Calculated properties

With revTPSS, we obtain for B8P2As2Bi3Sb in Pm (remark: doubtful: it includes the strain energy of another functional's geometry) a mixing enthalpy with respect to R3m B4PAsSb2 and R3m B4PAsBi2 of 1.293 meV atom⁻¹.
Calculations on B4PAsBiSb in Pm with PBEsol+D3 (remark: doubtful: it includes the strain energy of another functional's geometry) yield a mixing enthalpy with respect to R3m B4PAsSb2 and R3m B4PAsBi2 of 2.547 meV atom⁻¹.